crystal, space group, case, functional, remark, result
SrCaCd, P4/nmm, -, r2SCAN, -, ΔEf -0.23 eV atom⁻¹
Ba2SrPd6Sn3, C2/m, -, MS1, doubtful: it includes the strain energy of another functional's geometry, ΔEf -0.75 eV atom⁻¹
Pd2In3, P-3m1, -1% uniaxial strain along [11-20], r2SCAN, -, density of states within about 0.2 eV of the Fermi energy 0.277 states/eV per atom; energy relative to the unstrained structure 0.558 meV/atom; stress along the uniaxial loading direction (positive for tension) -0.972 GPa
Mg5Au, P4/mmm, -, MACE-MPA-0 (machine-learned potential), -, incompressibility 41 GPa
ordered TaReS3.5Se0.5, P3m1, -, HSE06+D3(BJ), -, calculated band gap 0.00 eV
PbSnSe2, P4/mmm, -, SevenNet-l3i5 (machine-learned potential), -, atomic volume 29.0 A^3/atom
InAuO2, P63/mmc, -, MACE-MPA-0 (machine-learned potential), -, atomic volume 15.6 A^3/atom
BaMgB2O5, C2, -0.5% biaxial strain in the (100) plane, HSE06+BSE, -, Eb (lowest direct exciton) 0.898 eV; excitation energy of the lowest-lying bright excitonic state 5.529 eV; n(589 nm) with excitonic effects 1.748